Formula; Case; Theory; Remark; Result
vacuum-separated ZrO2 (100) slab containing 6 cation planes and constructed from the antipolar orthorhombic structure (space group Pbca); hkl in the 10.1 × 5.3 × 5.1 Å cell setting, 4 H2O/27 Å² adsorbed on each face; LDA on r2SCAN+rVV10 geometries; not checked against measurements; "energy relative to the bulk monoclinic (P21/c) phase and free H2O at 0 K -465.0 meV per cation; energy of the crystal that it was cut from relative to the bulk monoclinic (P21/c) phase 26.4 meV per cation"
a free-standing (110) film of 8 cation layers cut from tetragonal (P42/nmc) HfO2; indexed on a 3.6 × 3.6 × 5.2 Å cell, with 2 H2O taken up on each face per 26 Å² cell; one-shot HSE06 on r2SCAN+rVV10 orbitals and geometries; "not checked against measurements; it may have no barrier to the lower form; only metastable"; energy relative to the bulk monoclinic (P21/c) phase and free H2O at 0 K 127.6 meV per cation